When a freestanding sheet of Sn$_2$SSe$_3$ (on the lattice of Mo2SSe3) is calculated with RPBE (remark: doubtful), the DOS within ~0.2 eV of E$_F$ is 0.336 states/eV per atom.

When CoAuSn$_8$ (space group C222) is calculated with PBEsol, the formation energy per atom is -0.13 eV atom⁻¹.

When Cd$_5$Zn$_3$Te$_8$ (space group Cm) is calculated with Stillinger-Weber (force field) (remark: without LO-TO splitting), the top zone-centre optical mode is 261 cm^-1.

We ran PBE on Zn$_2$HfGeO$_6$ (space group R3) (on the lattice of Zn2HfSnO6) and found that its calculated minimum direct band gap is 2.731 eV.

When Nb2Mo4IrPt (space group Pm) is calculated with PW91, the DOS within ~0.2 eV of E$_F$ is 1.165 states/eV per atom.

When Si$_2$CGe (space group R3m) (+3% uniaxial strain along [0001]) is calculated with PBEsol (remark: doubtful), the Fermi velocity averaged over the Fermi surface is 8.631 10⁵ m/s.

When SnSb7 (space group R3m) (+0.5% uniaxial strain along [11-20]) is calculated with PBE, the DOS within ~0.2 eV of E$_F$ is 0.337 states/eV per atom, the ΔE vs. the undeformed cell is 0.184 meV/atom and the tension-positive uniaxial stress is 0.259 GPa.

We ran WC on MoSi$_2$C$_3$ (space group P3m1) (+1% biaxial strain in the (0001) plane) and found that its volume is 11.4 A^3/atom.

We ran PBEsol on a freestanding sheet of LuInAsCl and found that its calculated minimum direct band gap is 2.166 eV.

When ZnIn2GeO6 (space group R-3) is calculated with SevenNet-l3i5 (machine-learned potential), the formation energy per atom is -1.48 eV atom⁻¹.

When ThCr2Si2-type LaNi$_2$As$_2$ is calculated with rev-vdW-DF2, the DOS within ~0.2 eV of E$_F$ is 0.457 states/eV per atom.

We ran RPBE on perovskite KNiF$_3$ and found that its highest spin moment of any atom is 1.635 μ_B. Experiment gives it an ordered moment of 1.9 μB (perovskite, for Ni, neutron diffraction).

We ran PBEsol on PbSiGe2 (space group P-4m2) (on the lattice of SnSiGe2) and found that its DOS within ~0.2 eV of E$_F$ is 0.080 states/eV per atom, its isotropic shear modulus μ (Hill approximation) is 28.72 GPa, its Young's modulus (Voigt–Reuss–Hill average) is 75.74 GPa, its elastic stiffness constant C$_{11}$ is 113.9 GPa, its elastic stiffness constant C$_{12}$ is 41.55 GPa and its elastic stiffness constant C$_{13}$ is 55.21 GPa.

We ran GLLB-SC on GeSi7C8 (space group P3m1) and found that its orientationally averaged effective hole mass (harmonic average) is 0.700 m_0.

When InGa2Al3P6 (space group Pm) is calculated with revTPSS (remark: doubtful: it includes the strain energy of another functional's geometry), the formation energy per atom is -0.43 eV atom⁻¹.

When ZrSSe (space group P3m1) is calculated with PBE+D3(BJ), the density is 4.850 g/cm3, the average distance from each atom to its closest neighbor is 2.598 Å, the lattice parameter a is 3.685 Å, the cell length c is 5.886 Å and the average nearest-neighbor distance at the 6-coordinate Zr site is 2.622 Å.